First-principles data

CeV2F8 in #12 / r2SCAN+U / local magnetic moment on Ce 0.94 μB
SrIr2 in #227 / DFT (r2SCAN) / local magnetic moment on Ir 0.26 μB
MnPdTiSe4 in #8 / DFT (r2SCAN) / local magnetic moment on Mn 4.04 μB / local magnetic moment on Pd -0.37 μB / local magnetic moment on Ti 0.17 μB
CeRuAsO in #129 / DFT (r2SCAN) / local magnetic moment on Ce 0.73 μB
BaYZn2Ge2 in P63/mmc / DFT (r2SCAN) / local magnetic moment on Ba 0.10 μB / local magnetic moment on Y 0.08 μB
Sc8NiSn2 in C2/m / DFT (r2SCAN) / local magnetic moment on Sn -0.03 μB
CrPd8Pt2 in #12 / DFT (r2SCAN) / local magnetic moment on Cr 3.21 μB / local magnetic moment on Pt -0.25 μB
MnCr3(PO4)6 in #1 / r2SCAN+U / local magnetic moment on Mn 2.61 μB
AgPt(PO4)2 in P-1 / DFT (r2SCAN) / local magnetic moment on Ag 0.22 μB / local magnetic moment on Pt 0.13 μB
GdCl3·6H2O in #13 / r2SCAN+rVV10 / local magnetic moment on Gd 6.89 μB
CrPt5Sb in #123 / DFT (r2SCAN) / local magnetic moment on Cr 3.25 μB
Li4CrHf3S8 in #166 / DFT (r2SCAN) / local magnetic moment on Cr 3.36 μB / local magnetic moment on Hf -0.03 μB